Calculated properties

Compound	Space group	Theory	Adsorption energy of COOH by HSE06 [eV]	Adsorption energy of COOH less that of HCOO by HSE06 [eV]	Adsorption energy of HCOO by HSE06 [eV]
(0001) Cu9Sc2Ca surface	R-3m	the study of adsorption in HSE06 (starting from r²SCAN's structures)	-1.54	0.916	-2.46